We ran r²SCAN+rVV10 on vacancy-ordered double perovskite K2TiCl6 [Fm-3m] and found that its formation enthalpy is -2.2 eV atom⁻¹. When it is measured, the formation enthalpy is -1747 kJ/mol.
We ran r2SCAN meta-GGA on BeIn2S4 [I-42m] and found that its formation enthalpy is -0.9 eV atom⁻¹.